Calculated properties

At the r²SCAN+rVV10 level, a Ti atom (in ClHOTi; bonded to O and Cl, and to 2 O of the surface) of the adsorbed product of the step (O)2TiCl2* + H2O → (O)2TiCl(OH)* + HCl (earlier: TiCl4 binds at O-H and loses Cl as HCl, then the grafted group loses Cl as HCl to another O-H) on hydroxylated anatase TiO2(001), with 4.7 terminal OH per nm² (coverage 0.78 per nm²) (remark: the real surface's full reconstruction is left out; the product may have lower forms) shows a Ti–O bond length of 1.81 Å, a Ti–Cl bond length of 2.23 Å, a shortest adsorbate–surface Ti–O distance of 1.77 Å, a d_max(Ti–O) to the surface of 1.78 Å and a Δz above the uppermost heavy atom of the adsorbate-free surface of 1.1 Å.